lithium orthoantimonate (Li3SbO4) (space group I4/mmm) by DFT (PBEsol) → ΔEf -1.85 eV atom⁻¹
TiNbCo2Cu (space group Ama2) by PET-OMat-S (machine-learned potential) → ΔEf -0.14 eV atom⁻¹